First-principles data

With r2SCAN meta-GGA, we obtain for interstitial C (Cᵢ) in Si₃Ti₅ [No. 193] (ground-state configuration, C adjacent to 6 Ti) an energy quantum of the softest of the three localised carbon vibrations with the host held fixed of 63 meV, a second-lowest of the three local vibrational mode energies of C (host atoms fixed) of 65 meV and a highest of the three localised-mode energies of carbon (frozen host) of 65 meV.